Computed values

Ti-Cr-Zn compound Ti₂CrZn (space group P4/mmm), (110) slab, 10.8-Å-thick slab by LDA => workfunction 4.63 eV
Ti-Ru-Pt compound Ti₃Ru₂Pt (space group P4/mmm), (101) slab, 11.7-Å-thick slab by PBEsol => workfunction 3.79 eV